We ran PET-OMAD-S (machine-learned potential) on In₃Ga₂PSb₄ [#44] and found that its E_form is -0.09 eV per atom.
We ran GGA-PBEsol on LaNi₂PN [#63] and found that its E_form is -0.96 eV per atom.
When BaCaAs₂ [#187] is calculated with GGA-PBEsol, the E_form is -1.08 eV per atom.
When Al5AsTe4 [Immm] is calculated with DFT-LDA, the E_form is -0.26 eV per atom.
When a nanosheet of PdTeI₂ [#11] (1 ML) is calculated with rev-vdW-DF2, the E_form is -0.40 eV per atom.
When BaMg₂Ge₂ [#139] is calculated with OFR2 (remark: doubtful: it includes the strain energy of another functional's geometry), the E_form is -0.53 eV per atom.
When SrMg₂Sn₂ [#129] is calculated with DFT-LDA (remark: doubtful: it includes the strain energy of another functional's geometry), the E_form is -0.47 eV per atom.
We ran MACE-MPA-0+D3(BJ) (machine-learned potential) on Mg₄HgSeTe₄ [#44] and found that its E_form is -0.72 eV per atom.
When Cs₄RbCuSb₂ [#166] is calculated with GGA-PBEsol, the E_form is -0.34 eV per atom.
When Mo₂As₂P [#8] is calculated with r²SCAN, the E_form is -0.38 eV per atom.
We ran PET-OMAD-S (machine-learned potential) on Zr₂ZnC [#63] and found that its E_form is -0.66 eV per atom.
When ZrTi7Se8 [Cm] is calculated with GGA-PBEsol, the E_form is -1.22 eV per atom.